First-principles data

Crystal & Space group & Case & Theory & Result \\
\hline
HfZrGe2O8 & Cm & at 15 GPa & r2SCAN & lowest ω$_{opt}$(Γ) (< 0 if imaginary) 85.53 cm^-1; one-third of the trace of the high-frequency dielectric tensor 3.855; directionally averaged long-wavelength refractive index 1.964 \\
Br4 O4 Sm3 Y1 & I4mm & - & PBEsol & volume 20.4 Å³/atom \\